Simulation summary

According to DFT-HSE06, Cs2WSe2S2 [Pnma] has a theoretical band gap of 2.5 eV.